{"compound": "Ba5Mg intermetallic", "space_group": "P4/mmm", "method": "r2SCAN", "theoretical density [g/cm^3]": 3.347, "average distance from each atom to its closest neighbor [Å]": 4.097, "unit cell dimension a [Å]": 4.433, "c-axis length [Å]": 17.95, "average distance from the Ba site to the atoms in its nearest-neighbour shell [Å]": 4.433}
{"compound": "CoPd2Al3 intermetallic", "space_group": "P-3m1", "method": "PET-OMAD-S (machine-learned potential)", "transverse elastic wave velocity in the polycrystal [km/s]": 2.373, "Debye temperature Θ_D from the average sound velocity [K]": 337.7}